First-principles data

According to r²SCAN, Ga3Cu7Th2 [P2/m, monoclinic] has a bulk modulus K of 126 GPa.
According to r²SCAN, YSbO4 [P-1, triclinic] has an ε∞ (r2SCAN) of 4.02.
According to r²SCAN, SnGa3Ba2 [Fmmm, orthorhombic] has a ΔEf of -0.6 eV per atom.
According to Boltzmann equation in the hybrid HSE06, HfC2N4 [Pbcn, orthorhombic] has a fractional contribution of the wave-like channel to κph at T = 300 K (BTE, HSE06 force constants) of 15.87 %, a HSE06 Boltzmann-transport lattice thermal conductivity anisotropy (highest/lowest direction) at 300 K of 1.64, a lattice contribution to the thermal conductivity at 300 K, minimized over direction (Boltzmann equation, HSE06 hybrid functional) of 1.80 W/m-K, an average phonon linewidth-to-frequency ratio at 300 K from the Boltzmann transport equation with HSE06 of 3.46 % and a κl,avg (HSE06, T = 300 K) of 2.23 W/m-K.
According to r²SCAN, pyrochlore Cd2Sb2O7 has a static dielectric constant κ of 13.
At the G0W0 with spin-orbit coupling level, RhBiTe [P213, cubic] shows a computed energy band gap of 0.6 eV.
At the HSE06 level, rorisite (CaClF) [P4/nmm, tetragonal] shows a computed energy band gap of 7.3 eV.
At the r²SCAN level, LaMoO4 [C2/c] shows a ΔEf of -2.9 eV per atom.